Calculated properties

Crystal & Case & Theory & Remark & Quadrupole coupling C_Q of ¹⁷O [MHz] \\
\hline
amorphous InGaZnO4 & O atom (bonded to 1 In and 2 Ga; 2.66 Å from the defect) at an O vacancy holding one H (charge +1; as H on metal; the missing O was bonded to 3 In and 1 Ga; nearest metals Ga at 1.9 Å, In at 2.2 Å, In at 2.4 Å, In at 2.6 Å and Ga at 3.6 Å) & LAK on r2SCAN geometries & such values missed their lab check; a learned potential made the glass & 4.91 \\